the second transition state in the aqueous cleavage of the In-O bond of In(OH)2(H2O)-OIn(OH)2(H2O) (a cluster model of In2O3) by HCl (3 further explicit waters, etchant at 1 mol/L, its parts already together, a path on which the metal first binds the new group; at this point: In-O breaks) was studied in ωB97M-V/SMD//B3LYP-D4, where its In-O Wiberg bond order (bond to the leaving group) equals 0.07, its intrinsic atomic orbital charge on the central In equals 1.46 e and its intrinsic atomic orbital charge on the leaving O equals -0.91 e.